Compound, Space group, Theory, Remark, Relative energy vs. P312 ordering [meV per atom]
KMoOsO6, P-31c, N12, doubtful: it includes the strain energy of another functional's geometry, -0.032
BaMoAsO6, P-31m, OFR2, doubtful: it includes the strain energy of another functional's geometry, 36.04